Simulation summary

[PBE] GeSiO4 in F-43m: total (electronic + ionic) dielectric constant = 4.4
[PBEsol] BiSbO4 in Cmmm, -1.6% biaxial strain in the (001) plane: distance from bismuth to the furthest atom in its first coordination sphere = 2.349 Å, out-of-plane strain normal to (001) = 1.270 %